Computed values

HSE03 gives Cd2Hg2Zn4P4Br3Cl (Fmm2) (remark: doubtful: it includes the strain energy of another functional's geometry) a ΔH_mix relative to CdHgZn2P2Br2 (Pmm2) and CdHgZn2P2Cl2 (Pmm2) of 0.627 meV per atom.
HSE03 gives Cd2Hg2Zn4P4BrCl3 (Fmm2) (remark: doubtful: it includes the strain energy of another functional's geometry) a ΔH_mix relative to CdHgZn2P2Br2 (Pmm2) and CdHgZn2P2Cl2 (Pmm2) of 0.158 meV per atom.
r2SCAN meta-GGA gives CdHgZn2P2BrCl (Cm) (remark: doubtful: it includes the strain energy of another functional's geometry) a ΔH_mix relative to CdHgZn2P2Br2 (Pmm2) and CdHgZn2P2Cl2 (Pmm2) of 1.291 meV per atom.